Q: What does LDA give for Ag₄Al₃Cu₄GaTi₄ (P4̄3m, #215) (remark: doubtful: it includes the strain energy of another functional's geometry)?
A: The mixing enthalpy with respect to F4̄3m TiAgCuAl and F4̄3m TiAgCuGa is 0.144 meV per atom.